Simulation summary

BaHfO6SrTi (Pmmm, No. 47)
functional: vdW-DF-cx
remark: doubtful: the cell and its end members may not have kept one structure
formation energy referenced to the Amm2 phases of BaSrTi2O6 and BaSrHf2O6: 13.42 meV per atom